With LAK on r2SCAN geometries, we obtain for an O atom (bonded to 2 In and 1 Zn; 3.98 Å from the defect) at an O vacancy holding one H (charge -1; as H on metal; the missing O was bonded to 3 In and 1 Zn; nearest metals In at 2.1 Å, Zn at 2.3 Å, In at 2.5 Å, In at 2.8 Å and Ga at 3.0 Å) in InGaZnO$_{4}$ with an amorphous structure (remark: such values missed their lab check; a learned potential made the glass; it may ionize in a larger cell; metals trap two of the electrons, and in HSE06 such forms are almost never as stable as charge +1; includes a lasting rearrangement of the glass) a quadrupole coupling C_Q of ¹⁷O of 4.81 MHz.